Computed values

bare m-HfO2(-111) surface, Cl atom (in Cl5W; bonded to W, and to Hf of the surface; one of 2 alike) of reacted WCl6 (split into Cl5W (on Hf and O) and Cl (on Hf)), coverage 0.76 per nm² / r²SCAN+rVV10 (remark: other products may be lower) / d(Cl–W) 2.43 Å / Cl(adsorbate)-Hf(surface) bond distance 2.90 Å / z coordinate relative to the highest non-hydrogen atom of the slab without adsorbate 1.7 Å